Calculated properties

formula	space group	theory	remark	energy of mixing from Cs5ClI4 and K5ClI4 in the Immm structure [meV/atom]
CsK4ClI4	Immm	revTPSS	doubtful: it includes the strain energy of another functional's geometry	8.611